DFT results

We ran optPBE-vdW on O5Sc2Zn2(10-10) [P-3m1, #164] (11.0-Å-thick slab) and found that its ionization energy is 5.91 eV.
When Te substituting for As in Ba2Ca2As2O [I4/mmm] (1 in 10) is calculated with r2SCAN, the substitution energy is -0.21 eV.
When a two-dimensional crystal of MoS2Se2W [P2/m, #10] (thickness of 3 layers) is calculated with MS1 (remark: doubtful), the electron affinity is 4.39 eV.
We ran HSEsol on Ga2SnTe [I-42d, #122] and found that its calculated widest gap near the Fermi level is 0.826 eV and its calculated gap between filled and empty levels is 0.826 eV.